Calculated properties

| Compound | Symmetry | measured | Method | Remark | net spin moment [Bohr magnetons per atom] |
|---|---|---|---|---|---|
| Co2Pt9 | C2/m | - | r2SCAN meta-GGA | - | 0.67 |
| MoB-type WB | - | - | revTPSS | - | 0.00 |
| SmHfTaO6 (samarium hafnium tantalum oxide) | No. 19 | - | HSE06 hybrid DFT | 4f moments left out | 0.00 |
| Hf2Ta2PdSe (hafnium tantalum palladium selenide) | No. 129 | - | rev-vdW-DF2 | - | 0.00 |
| CoSc2HfO6 (cobalt scandium hafnium oxide) | No. 73 | - | r2SCAN+U+rVV10 | the magnetic order is undecided | 0.00 |
| Na2PtSe2 (sodium platinum selenide) | No. 36 | - | r2SCAN+rVV10 | - | 0.00 |
| ordered Cs1.5Rb1.5In3Sb2Te4 | No. 2 | - | r2SCAN+rVV10 | - | 0.00 |
| thulium aluminum garnet (Tm3Al5O12) | - | - | r2SCAN meta-GGA | 4f moments left out | 0.00 |
| Rh-Pb-Bi compound Rh3Pb3Bi4 | No. 140 | - | r2SCAN+rVV10 | - | 0.00 |
| KMn5Ge3 | I4/mmm | - | r2SCAN meta-GGA | the magnetic order is undecided | 0.45 |
| cubic spinel CoV2O4 | - | saturation moment per atom 0.171 μB (spinel) | r2SCAN meta-GGA | - | 0.14 |
| Zr10InGa3C6Sb | P3m1 | - | GGA-PBEsol | - | 0.00 |
| Sc14ThN15 | I4/m | - | r2SCAN meta-GGA | - | 0.00 |
| TlS (thallium sulfide) | No. 71 | - | r2SCAN+rVV10 | - | 0.00 |
| Mo2SeS3 | P3m1 | - | vdW-DF3-opt2 | - | 0.00 |
| SrCdO2 | R-3m | - | r2SCAN meta-GGA | - | 0.00 |
| In5Os(BO3)6 | No. 2 | - | r2SCAN meta-GGA | the magnetic order is undecided | 0.03 |
| garnet Y3Fe3Sc2O12 | - | - | r2SCAN+U | - | 0.00 |
| Ni8SnP24 (nickel tin phosphide) | No. 200 | - | r2SCAN meta-GGA | - | 0.00 |
| LaEuZnTaO6 | Pc | - | r2SCAN meta-GGA | the magnetic order is undecided | 0.70 |
| ScInGaO2 (scandium indium gallium oxide) | No. 166 | - | r2SCAN meta-GGA | - | 0.00 |
| Tl3CuBr6 (thallium copper bromide) | No. 14 | - | r2SCAN+U+rVV10 | - | 0.00 |
| KPtCuC4 | Cmme | - | r2SCAN+rVV10 | - | 0.00 |
| Mn5Al8 | C2/m | - | r2SCAN meta-GGA | - | 0.00 |
| LuZr2TaPbC3 | P-6m2 | - | r2SCAN meta-GGA | - | 0.00 |
| KTi6O12 (potassium titanium oxide) | No. 12 | - | r2SCAN meta-GGA | the magnetic order is undecided | 0.05 |
| Co-Rh-Zn compound CoRh2Zn | No. 123 | - | r2SCAN meta-GGA | - | 0.93 |
| Na3Nb4O8 (sodium niobium oxide) | No. 187 | - | r2SCAN meta-GGA | - | 0.00 |
| LiGeS2 | No. 2 | - | HSE06 hybrid DFT | - | 0.00 |
| Ti3P-type Nb3Si | No. 86 | - | r2SCAN meta-GGA | - | 0.00 |
| Cu3VO4 (copper vanadium oxide) | No. 21 | - | r2SCAN+U | - | 0.00 |
| Nd6C5O6 | No. 2 | - | r2SCAN meta-GGA | 4f moments left out | 0.00 |